DFT results

| formula | space group | theory | remark | transverse sound velocity v_t of the polycrystalline aggregate [km s⁻¹] | Debye characteristic temperature from elastic data [K] |
|---|---|---|---|---|---|
| MoSc₂N₄ | Fddd | GGA-PBEsol | - | 3.561 | 511.3 |
| ScCuSnS3 | P21/m | r²SCAN | - | 2.447 | 298.4 |
| Zn₃Rh₃Ir₃VTa₂ | Imm2 | MACE-MPA-0 (machine-learned potential) | - | 2.555 | 349.4 |
| Cd2SiGePSbAs2 | P1 | SevenNet-l3i5 (machine-learned potential) | - | 1.859 | 209.3 |
| Li₅Na₃Te₄ | P4̄3m | PET-OMat-S (machine-learned potential) | - | 1.800 | 199.8 |
| Ca3Nb2O8 | C2/m | GGA-PBEsol | - | 3.235 | 438.9 |
| K3Cu2AgC6 | C2/m | PET-MAD-S 1.6+D3(BJ) (machine-learned potential) | - | 2.509 | 296.3 |
| La2NiRhGe6 | Amm2 | HSE06 | - | 2.618 | 324.9 |
| Sc3OsRuAu | I4/mmm | PET-OMAD-S (machine-learned potential) | - | 2.368 | 308.0 |
| La₄Te₂Se₂HF₃ | Cm | PET-MAD-S 1.6 (machine-learned potential) | - | 2.433 | 285.7 |
| Ni2Al3In | Pn-3m | MACE-MPA-0 (machine-learned potential) | - | 2.819 | 368.7 |
| Ca4PBiCl2 | P2/m | GGA-PBEsol | - | 2.112 | 232.8 |
| CdCuAgGeSeS₃ | P1 | GGA-PBEsol | - | 2.065 | 248.8 |
| Au₃RhMn₄ | I4/mmm | r²SCAN | not the ground state; doubtful: it relaxed to a cell whose proportions differ from the given one's by over 8% | 1.682 | 224.7 |
| CdTlNaSe₂ | C2/m | r²SCAN | - | 1.400 | 152.0 |
| Ga5Al3P8 | P3m1 | GGA-PBEsol | - | 3.748 | 455.1 |